Simulation summary

Compound & Space group & System & Method & Remark & Result & measured \\
\hline
orthorhombic Se$_2$Si & - & substitutional cadmium on the silicon site, 1 of 12 replaced & HSE06+D3(BJ) & - & calculated widest band gap in the vicinity of the Fermi level 2.037 eV; calculated E$_{gap}$ (HOMO-LUMO) 0.222 eV; cell spin magnetic moment 2 μB; largest atomic spin magnetic moment 0.258 μB & undoped Se2Si (phase not stated): band gap 2.4 eV \\
Te$_4$Ti$_5$ & I4/m, No. 87 & (101) face, thickness t = 13.8 Å & DFT (LDA) & - & workfunction 3.81 eV & - \\
zinc-blende InP & - & neutral oxygen interstitial, supercell of 32 atoms, under indium-rich conditions & DFT (r2SCAN) & - & ΔE$_f$ -1.23 eV & - \\
LuScS2Br2 & Pmm2 & sheet, 1 layer & r2SCAN+D3(BJ) & - & formation energy from the elements -2.26 eV/atom & - \\
Sr2Ni3 & Immm & (100) surface, 8.4 Å film & DFT (r2SCAN) & - & avg. NN distance r$_{NN}$ 2.574 Å; film thickness t from the outermost nuclear positions 7.128 Å; minimum atomic pair distance r$_{min}$ 2.266 Å & - \\
beta-InSe & P63/mmc & Ir substituting for Se, 1 in 16 & rVV10 & doubtful & substitutional energy 3.38 eV & - \\
ordered Mg$_{0.2}$Hg$_{0.8}$S$_{0.2}$Te$_{0.4}$Se$_{0.4}$ & Pm, No. 6 & - & B3LYP & doubtful: it includes the strain energy of another functional's geometry & MgHg$_4$SSe$_4$–MgHg$_4$STe$_4$ mixing energy (R3m endmembers as reference) 8.510 meV/atom & - \\
HfNiSi & R$\bar{3}$m, No. 166 & substitutional zirconium on the hafnium site (10-fold site), with 25% zirconium & hybrid DFT (HSE06) & - & calculated widest band gap in the vicinity of the Fermi level 0.407 eV; calculated E$_{gap}$ (HOMO-LUMO) 0.407 eV & - \\
InTe$_8$Zr$_4$ & R$\bar{3}$m, No. 166 & neutral nitrogen interstitial, calculated in a cell of 26 atoms & DFT (LDA) & - & mean density of states in a window of roughly ±0.4 eV centred on E$_F$ 0.350 states/eV per atom & - \\
NbCo2Cu & Fm-3m & (110) surface, 4.1 Å film & vdW-DF2 & - & workfunction 4.18 eV & - \\
ScSnZn & Pnma, No. 62 & (001) face, thickness t = 12.3 Å & r2SCAN+D3(BJ)-ATM & - & calculated electronic band gap 0.00 eV & - \\
Ge$_2$Hf$_3$Ni & Pnma, No. 62 & - & DFT (PBEsol) & - & bulk elastic modulus 148 GPa & - \\
N$_3$Ti$_2$V & P2$_1$/m, No. 11 & (010) face, thickness t = 4.4 Å & DFT (PBEsol) & - & workfunction 3.57 eV & - \\
AgBiNi$_6$ & P4/mmm, No. 123 & - & PET-OMat-S (machine-learned potential) & - & isotropic shear modulus μ (Hill approximation) 51.48 GPa; polycrystalline Young's modulus (Hill) 138.9 GPa; C$_{11}$ 240.1 GPa; C$_{12}$ 92.45 GPa; C$_{13}$ 128.4 GPa; C$_{33}$ 202.5 GPa & - \\
PdPt$_4$S$_8$ & R$\bar{3}$m, No. 166 & neutral platinum-site vacancy (site 2 of 2), relative to the pure elements, supercell of 26 atoms & DFT (r2SCAN) & - & ΔE$_f$ 1.57 eV & - \\
AuLiS$_2$ & C2/m, No. 12 & (110) face, thickness t = 12.6 Å & BEEF-vdW & - & calculated direct gap E$_g$,dir 0.686 eV & - \\
Bi$_3$SbTe$_6$ & P2$_1$/m, No. 11 & substitutional zirconium on the bismuth site (site 2 of 3), 1 of 12 replaced & DFT (r2SCAN) & - & cell parameter a 13.12 Å; lattice constant b 4.408 Å; unit cell dimension c 13.45 Å; average of the 6 shortest interatomic distances from the doping site 2.949 Å; volumetric strain based on volume per atom -0.564 % & - \\
AlW$_2$ & P$\bar{3}$m1, No. 164 & (11$\bar{2}$0) face, thickness t = 6.6 Å & r2SCAN+SOC & - & mean density of states in a window of roughly ±0.2 eV centred on E$_F$ 0.517 states/eV per atom & - \\
YPt2Cu2 & I4/mmm & - & hybrid DFT (HSE06) & - & calculated electronic band gap 0.00 eV & - \\
HfN$_5$NbZr$_3$ & Imm2, No. 44 & (010) face, thickness t = 4.5 Å & DFT (LDA) & - & calculated electronic band gap 0.00 eV & - \\
GeRhTe & Pbca, No. 61 & substitutional phosphorus on the tellurium site, 1 of 8 replaced & AM05+SOC & doubtful: it includes the strain energy of another functional's geometry & substitutional energy 0.84 eV & - \\
FeIr$_2$Nb & P4/mmm, No. 123 & substitutional chromium on the niobium site, 1 of 8 replaced & DFT (PBEsol) & doubtful & cell parameter a 3.819 Å; unit cell dimension c 3.753 Å; average of the 12 shortest interatomic distances from the doping site 2.631 Å; volumetric strain based on volume per atom -1.026 % & - \\
NbMoS3Se & Cm & sheet, 2 layers & HSE06+D3(BJ) & doubtful: the run may have ended in a false, metastable or unconverged electronic or spin state & calculated electronic band gap 0.00 eV & - \\
S$_5$SeSn$_3$ & P31m, No. 157 & two-dimensional (2D) nanosheet, 2 layers thick & DFT (LDA) & - & harmonic average of the effective mass of holes over crystal directions 1.544 m₀ & - \\